Simulation summary

GeSi5 (space group P3m1) ((0001)-plane biaxial strain: -2.25%) was studied in Tersoff (force field), where its volume equals 20 Å³/atom.
AuAlSeTe (space group I212121) was studied in r2SCAN meta-GGA (remark: doubtful), where its mean electronic relative permittivity equals 9.134 and its long-wavelength refractive index (mean over directions) equals 3.022.
Within HSE06+D3(BJ), 1T-vanadium diselenide (strained +3% in shear between [1-100] and [11-20]) (remark: doubtful: the cells may be in different spin or electronic states, so their differences needn't come from the stated change) is found to have a net magnetic moment of 0.4 μB/atom.
Sn3Ge3S2Te4 (space group Cm) was studied in PBE0 (remark: doubtful: the cells may differ in a second way, such as a distortion that only some of them made, so their differences needn't come from the stated change), where its calculated band gap equals 1.1 eV.